Simulation summary

According to transition-state theory on RPBE with r2SCAN+rVV10's prefactor, a single Rh adatom on Mo(110)-(2×1)-O with 0.5 ML of O in threefold hollow sites (remark: the same calculation in r2SCAN+rVV10 missed its lab check on barriers; the adatom is metastable, as it's lower once it enters or rearranges the surface) has a rate per path of hopping in the easiest direction (25 °C) of 0.19 s⁻¹, a rate per path of hopping in the easiest direction (100 °C) of 85 s⁻¹, a rate per path of hopping in the easiest direction (250 °C) of 88000 s⁻¹ and a rate per path of hopping in the easiest direction (400 °C) of 4.1e+06 s⁻¹.

According to transition-state theory on r2SCAN+rVV10 with PBEsol's prefactor, a single rhodium adatom on a pseudomorphic ruthenium monolayer on rhodium (111) (remark: not checked against measurements; the program warned about an electronic state; the slab's magnetism may be an artefact; the added element's arrangement is assumed) has a rate per path of hopping in the easiest direction (25 °C) of 1.3e+06 s⁻¹, a rate per path of hopping in the easiest direction (100 °C) of 2.4e+07 s⁻¹, a rate per path of hopping in the easiest direction (250 °C) of 6.9e+08 s⁻¹ and a rate per path of hopping in the easiest direction (400 °C) of 4.5e+09 s⁻¹.

At the transition-state theory on r2SCAN+rVV10 with RPBE's prefactor level, a germanium adatom on cobalt (0001) (remark: this method missed its lab check on barriers; only a scale, as the barrier is under 3 kT) shows a rate per path of hopping in the easiest direction (250 °C) of 8e+10 s⁻¹ and a rate per path of hopping in the easiest direction (400 °C) of 1.4e+11 s⁻¹.

According to transition-state theory on PBEsol with r2SCAN+rVV10's prefactor, a single adatom of Ru on W(110) with one quarter of its top-layer sites taken by Pb (remark: not checked against measurements; the adatom is metastable, as it's lower once it enters or rearranges the surface; the added element's arrangement is assumed) has a rate per path of hopping in the easiest direction (25 °C) of 6.6e-15 s⁻¹, a rate per path of hopping in the easiest direction (100 °C) of 1.3e-09 s⁻¹, a rate per path of hopping in the easiest direction (250 °C) of 0.0014 s⁻¹ and a rate per path of hopping in the easiest direction (400 °C) of 3.1 s⁻¹.

According to transition-state theory on RPBE with PBEsol's prefactor, a copper adatom on zirconium (0001) (remark: the same calculation in r2SCAN+rVV10 missed its lab check on barriers; the program warned about an electronic state; the slab's magnetism may be an artefact; only a scale, as the barrier is under 3 kT) has a rate per path of hopping in the easiest direction (25 °C) of 1.5e+11 s⁻¹, a rate per path of hopping in the easiest direction (100 °C) of 2.5e+11 s⁻¹, a rate per path of hopping in the easiest direction (250 °C) of 4.4e+11 s⁻¹ and a rate per path of hopping in the easiest direction (400 °C) of 6.1e+11 s⁻¹.

According to transition-state theory on rev-vdW-DF2, an isolated Cu adatom on clean Ta-terminated θ-TaN(0001) (remark: the same calculation in r2SCAN+rVV10 missed its lab check on barriers; only a scale, as the barrier is under 3 kT) has a rate per path of hopping in the easiest direction (400 °C) of 1e+11 s⁻¹.

At the transition-state theory on RPBE with r2SCAN+rVV10's prefactor level, a single H adatom on Cu(110) (remark: the same calculation in r2SCAN+rVV10 missed its lab check on barriers; only a scale, as the barrier is under 3 kT) shows a rate per path of hopping in the easiest direction (400 °C) of 1.6e+12 s⁻¹.

At the transition-state theory on RPBE with PBEsol's prefactor level, a single Ru adatom on 3% biaxially tensile-strained Ti(0001) (remark: not checked against measurements) shows a rate per path of hopping in the easiest direction (25 °C) of 2.5e+08 s⁻¹, a rate per path of hopping in the easiest direction (100 °C) of 1.6e+09 s⁻¹, a rate per path of hopping in the easiest direction (250 °C) of 1.3e+10 s⁻¹ and a rate per path of hopping in the easiest direction (400 °C) of 4.2e+10 s⁻¹.

At the transition-state theory on rev-vdW-DF2 with r2SCAN+rVV10's prefactor level, a single Rh adatom on a MoS$_{2}$ monolayer (remark: the same calculation in r2SCAN+rVV10 missed its lab check on barriers) shows a rate per path of hopping in the easiest direction (25 °C) of 0.27 s⁻¹, a rate per path of hopping in the easiest direction (100 °C) of 130 s⁻¹, a rate per path of hopping in the easiest direction (250 °C) of 140000 s⁻¹ and a rate per path of hopping in the easiest direction (400 °C) of 7e+06 s⁻¹.

At the transition-state theory on rev-vdW-DF2 with r2SCAN+rVV10's prefactor level, an individual Ge adatom on monolayer graphene (remark: the same calculation in r2SCAN+rVV10 missed its lab check on barriers; only a scale, as the barrier is under 3 kT) shows a rate per path of hopping in the easiest direction (25 °C) of 4.1e+11 s⁻¹, a rate per path of hopping in the easiest direction (100 °C) of 4.3e+11 s⁻¹, a rate per path of hopping in the easiest direction (250 °C) of 4.7e+11 s⁻¹ and a rate per path of hopping in the easiest direction (400 °C) of 4.8e+11 s⁻¹.

According to transition-state theory on r2SCAN+rVV10, a silver adatom on platinum (111) (remark: this method missed its lab check on barriers; the program warned about an electronic state) has a rate per path of hopping in the easiest direction (25 °C) of 1.2e+10 s⁻¹ and a rate per path of hopping in the easiest direction (100 °C) of 3.1e+10 s⁻¹.

At the transition-state theory on r2SCAN+rVV10 level, a tantalum adatom on aluminum (111) (remark: this method missed its lab check on barriers; the prefactor is assumed, and may be tenfold off; only a scale, as the barrier is under 3 kT) shows a rate per path of hopping in the easiest direction (400 °C) of 1.3e+12 s⁻¹.

According to transition-state theory on RPBE with r2SCAN+rVV10's prefactor, a single Co adatom on one layer of pseudomorphic Mo on Ru(0001) (remark: not checked against measurements; functionals disagree on its spin; the added element's arrangement is assumed) has a rate per path of hopping in the easiest direction (25 °C) of 5.1e+08 s⁻¹, a rate per path of hopping in the easiest direction (100 °C) of 3e+09 s⁻¹, a rate per path of hopping in the easiest direction (250 °C) of 2.3e+10 s⁻¹ and a rate per path of hopping in the easiest direction (400 °C) of 7e+10 s⁻¹.

At the transition-state theory on PBEsol level, a single C adatom on bare α-Al2O3(0001) (remark: the same calculation in r2SCAN+rVV10 missed its lab check on barriers; the prefactor is assumed, and may be tenfold off) shows a rate per path of hopping in the easiest direction (25 °C) of 7.9e-07 s⁻¹, a rate per path of hopping in the easiest direction (100 °C) of 0.0062 s⁻¹, a rate per path of hopping in the easiest direction (250 °C) of 180 s⁻¹ and a rate per path of hopping in the easiest direction (400 °C) of 60000 s⁻¹.

According to transition-state theory on r2SCAN+rVV10, a single Mo adatom on Ta(110) with Al in a quarter of its top layer (remark: not checked against measurements; the added element's arrangement is assumed) has a rate per path of hopping in the easiest direction (25 °C) of 1.2e-09 s⁻¹, a rate per path of hopping in the easiest direction (100 °C) of 2.8e-05 s⁻¹, a rate per path of hopping in the easiest direction (250 °C) of 2.7 s⁻¹ and a rate per path of hopping in the easiest direction (400 °C) of 1600 s⁻¹.

According to transition-state theory on PBEsol with r2SCAN+rVV10's prefactor, a single Mo adatom on Zn(0001) (remark: the same calculation in r2SCAN+rVV10 missed its lab check on barriers; functionals disagree on its spin) has a rate per path of hopping in the easiest direction (25 °C) of 0.0052 s⁻¹, a rate per path of hopping in the easiest direction (100 °C) of 7.1 s⁻¹, a rate per path of hopping in the easiest direction (250 °C) of 26000 s⁻¹ and a rate per path of hopping in the easiest direction (400 °C) of 2.5e+06 s⁻¹.